Calculations on SnCr2Ge (I4/mmm) with r2SCAN meta-GGA yield a calculated density of 6.87 g/cm³, a ΔE vs. competing phases of 163 meV atom⁻¹, a cohesive energy of 3.37 eV per atom and a density of states at the Fermi level of 0.47 per eV per atom.
With r2SCAN meta-GGA, we obtain for MoCrBi2O6 (R3) a calculated density of 8.71 g/cm³, a ΔE vs. competing phases of 190 meV atom⁻¹ and a cohesive energy of 4.71 eV per atom.
With r2SCAN+rVV10, we obtain for orthorhombic silver sulfate (Fddd) a calculated density of 5.53 g/cm³ and a cohesive energy of 3.99 eV per atom. As measured, it has a density of 5.45 g/cm³ (orthorhombic).
Calculations on tetranickel nitride (Pm-3m) with r2SCAN meta-GGA yield a calculated density of 8.16 g/cm³ and a density of states at the Fermi level of 0.89 per eV per atom.
With r2SCAN+U+rVV10, we obtain for CoHfSnO6 (P-1) a calculated density of 7.32 g/cm³ and a ΔE vs. competing phases of 113 meV atom⁻¹.
With r2SCAN meta-GGA, we obtain for WGa2CaTe6 (P1) a calculated density of 5.73 g/cm³, a ΔE vs. competing phases of 94 meV atom⁻¹, a cohesive energy of 3.47 eV per atom and a density of states at the Fermi level of 0.09 per eV per atom.
With r2SCAN meta-GGA, we obtain for V4La2Li3O12 (P4_2/mmc) a calculated density of 5.05 g/cm³, a ΔE vs. competing phases of 76 meV atom⁻¹, a cohesive energy of 5.98 eV per atom and a density of states at the Fermi level of 0.06 per eV per atom.
Calculations on IrBaTe3 (P2_1/c) with r2SCAN meta-GGA yield a calculated density of 6.98 g/cm³, a ΔE vs. competing phases of 74 meV atom⁻¹ and a cohesive energy of 4.18 eV per atom.
With r2SCAN meta-GGA, we obtain for CuLaBa3As4 (P2/c) a calculated density of 5.34 g/cm³, a ΔE vs. competing phases of 45 meV atom⁻¹ and a cohesive energy of 4.07 eV per atom.
Calculations on Pt3Ir3Zr2 (P4mm) with r2SCAN meta-GGA yield a calculated density of 17.62 g/cm³, a ΔE vs. competing phases of -7 meV atom⁻¹, a cohesive energy of 7.19 eV per atom and a density of states at the Fermi level of 0.35 per eV per atom.
Calculations on K5SiN3 (P2_1/m) with r2SCAN meta-GGA yield a calculated density of 1.46 g/cm³, a ΔE vs. competing phases of 25 meV atom⁻¹, a cohesive energy of 2.99 eV per atom and a density of states at the Fermi level of 0.20 per eV per atom.
Calculations on Fe3TiO6 (Cm) with r2SCAN+U yield a calculated density of 4.56 g/cm³ and a ΔE vs. competing phases of 116 meV atom⁻¹.
Calculations on ZrWO4 (Cmcm) with r2SCAN meta-GGA yield a calculated density of 7.63 g/cm³, a ΔE vs. competing phases of 226 meV atom⁻¹, a cohesive energy of 6.87 eV per atom and a density of states at the Fermi level of 0.14 per eV per atom.
Calculations on Cu2B2O5 (P-1) with r2SCAN+U yield a calculated density of 4.32 g/cm³ and a ΔE vs. competing phases of 85 meV atom⁻¹.
Calculations on AlAg2Sr (Pnma) with r2SCAN meta-GGA yield a calculated density of 5.97 g/cm³, a ΔE vs. competing phases of 31 meV atom⁻¹, a cohesive energy of 3.04 eV per atom and a density of states at the Fermi level of 0.31 per eV per atom.
Calculations on Co6TaTi (Fm-3m) with DFT (PBEsol) yield a calculated density of 10.71 g/cm³, a ΔE vs. competing phases of 3 meV atom⁻¹ and a density of states at the Fermi level of 1.07 per eV per atom.
Calculations on Cu4MnC2S2 (P1) with r2SCAN+rVV10 yield a calculated density of 5.11 g/cm³, a ΔE vs. competing phases of 64 meV atom⁻¹, a cohesive energy of 4.87 eV per atom and a density of states at the Fermi level of 0.26 per eV per atom.
With r2SCAN meta-GGA, we obtain for WCo3N5 (Cm) a calculated density of 7.68 g/cm³, a ΔE vs. competing phases of 97 meV atom⁻¹, a cohesive energy of 5.19 eV per atom and a density of states at the Fermi level of 0.25 per eV per atom.
Calculations on arsenic monosulfide (C2/m) with r2SCAN+rVV10 yield a calculated density of 3.65 g/cm³ and a cohesive energy of 3.17 eV per atom. Experiment gives AsS (realgar, P21/c) a density of 3.56 g/cm³ (298 K).
Calculations on ZrFe4O8 (C2) with r2SCAN meta-GGA yield a calculated density of 5.02 g/cm³, a ΔE vs. competing phases of 194 meV atom⁻¹ and a cohesive energy of 5.59 eV per atom.
With r2SCAN+rVV10, we obtain for BiAg2GeO5 (P-1) a calculated density of 7.32 g/cm³, a ΔE vs. competing phases of 80 meV atom⁻¹ and a cohesive energy of 4.04 eV per atom.
With r2SCAN meta-GGA, we obtain for Ga3NbB2 (C2) a calculated density of 6.24 g/cm³, a ΔE vs. competing phases of 54 meV atom⁻¹, a cohesive energy of 4.88 eV per atom and a density of states at the Fermi level of 0.22 per eV per atom.
Calculations on NbZr2SrN5 (C2/m) with r2SCAN meta-GGA yield a calculated density of 6.08 g/cm³, a ΔE vs. competing phases of 5 meV atom⁻¹ and a cohesive energy of 6.36 eV per atom.
With r2SCAN+rVV10, we obtain for TiRu2P3 (P21/c) a calculated density of 6.83 g/cm³, a ΔE vs. competing phases of 86 meV atom⁻¹, a cohesive energy of 5.65 eV per atom and a density of states at the Fermi level of 0.43 per eV per atom.